DFT results

Q: What does PBEsol+DMFT give for K2BaMnBr6 (P-3m1, #164)?
A: The calculated band gap is 4.08 eV.

Q: What does PBE0-1/3 give for GaAl2B2As5 (R3m, #160)?
A: The calculated band gap is 2.35 eV.

Q: What does HSE06 give for KPt2Se3 (R-3m, #166) (with the lattice vectors of RbPt2Se3)?
A: The calculated band gap is 1.83 eV.

Task: estimate the PBEsol result for Sc3CuO (Pm-3m).
Answer: calculated band gap 0.00 eV

Q: What does LDA give for LuIn6GaN8 (P3m1, #156)?
A: The calculated band gap is 0.19 eV.

Q: What does HISS give for InGa2Bi3 (I-4m2, #119)?
A: The calculated band gap is 0.00 eV.

Q: What does HSE06 give for MgCd4Se5 (R3m) (-1.2% biaxial strain in the (0001) plane)?
A: The calculated band gap is 1.72 eV.

Q: What does HISS give for Ca3Pb6BiSb2 (C2/m, #12)?
A: The calculated band gap is 0.00 eV.

Q: What does HSE06 give for Mg2CdHgS2Se2 (Pmm2, #25) (-1.5% (010) biaxial strain)?
A: The calculated band gap is 1.97 eV.

Q: What does HSE06 give for Ni2MoWGe4Si4 (C222)?
A: The calculated band gap is 0.00 eV.

Q: What does PBEsol give for Cs2SiCl6 (Fm-3m)?
A: The calculated band gap is 3.32 eV.

Q: What does HSE06 give for Cs2SeF2BrCl3 (Fmm2, #42)?
A: The calculated band gap is 3.16 eV.

Q: What does PBEsol give for SrNiF6 (R-3m, #166) (pressurized to 8 GPa)?
A: The calculated band gap is 1.30 eV.

Q: What does PBEsol give for Nb2MoRu (P4/mmm)?
A: The calculated band gap is 0.00 eV.

Q: What does r²SCAN+rVV10 give for Al3P2As (P3m1, #156) (under uniaxial strain of +1.5% in the [1-100] direction, other dimensions fixed)?
A: The calculated band gap is 1.62 eV.

Q: What does PBEsol+DMFT give for TiIrBi (F-43m, #216) (with the lattice vectors of TiCoBi)?
A: The calculated band gap is 0.94 eV.

Q: What does HSE06 give for MgPd5 (Cmmm) (-1.2% biaxial strain in the (001) plane)?
A: The calculated band gap is 0.00 eV.

Task: estimate the r²SCAN result for HfZr2CN2 (I4mm, #107).
Answer: calculated band gap 0.00 eV

Task: estimate the GW (G0W0@HSE06) result for InAl2As2Sb (P3m1, #156).
Answer: calculated band gap 1.43 eV

Q: What does revPBE0 give for SrCuYSe3 (P21/m) (on the lattice of SrCuBiSe3)?
A: The calculated band gap is 2.33 eV.

Q: What does HSE06 give for LaAg2Sn2 (I4/mmm, #139)?
A: The calculated band gap is 0.00 eV.

Q: What does HSE06 give for Mg2TiO4 (magnesium orthotitanate) (C2/m, #12) (with the lattice vectors of Mg2HfO4)?
A: The calculated band gap is 4.14 eV.

Q: What does HSE06 give for SrSnS3 (R-3c) (on the lattice of BaSnS3)?
A: The calculated band gap is 0.88 eV.

Task: estimate the r²SCAN result for BaNi2Si (R-3m, #166).
Answer: calculated band gap 0.00 eV

Task: estimate the HSE06 result for β-Ga2O3 (C2/m) (-1.6% uniaxial strain along [100]).
Answer: calculated band gap 4.15 eV
In experiments on unstrained Ga2O3 (monoclinic, C2/m), the band gap is 4.9 eV.

Q: What does PBEsol give for HfSnO4 (Cmmm, #65) (-2.25% biaxial strain parallel to (100), zero out-of-plane strain)?
A: The calculated band gap is 2.63 eV.

Q: What does HSE06 give for CsRbTeF6 (P3, #143) (+0.5% (0001) biaxial strain)?
A: The calculated band gap is 6.26 eV.

Task: estimate the DSH+SOC result for Tl2PdCl3Br (Amm2) (-1.6% uniaxial strain along [001]).
Answer: calculated band gap 3.27 eV

Task: estimate the HSE06 result for CuAu-ordered GaAlN2 (P-4m2) (at 6 GPa).
Answer: calculated band gap 4.41 eV

Task: estimate the AM05 result for SrO2 (strontium peroxide) (Cmcm, #63) (+2% biaxial strain parallel to (001), zero out-of-plane strain).
Answer: calculated band gap 2.52 eV

Task: estimate the HSE06 result for Al4Sb3P (P-43m, #215).
Answer: calculated band gap 1.46 eV

Q: What does HISS give for delafossite YCuO2 (R-3m, #166) (uniaxial strain ε = +1% along [11-20])?
A: The calculated band gap is 4.46 eV.
Measurements on unstrained YCuO2 (phase not stated) find an optical gap of 3.5 eV.